Calculations on rhombohedral MnSnS2 (space group No. 166) with r2SCAN yield a theoretical band-gap energy (incl. SOC) of 0.00 eV.
Calculations on Sc3SnTe2 (space group C2/m) with r²SCAN+rVV10 yield a theoretical band-gap energy (incl. SOC) of 0.00 eV.